Calculated properties

compound  space group  system  method  theoretical minimum direct band gap [eV]
SrCa2O3  P-3m1  at 6 GPa  HSE  5.226
ZrTiPt2Si2  P-4m2, tetragonal  -4.5% biaxial strain in the (001) plane, other dimensions held  HSE  1.756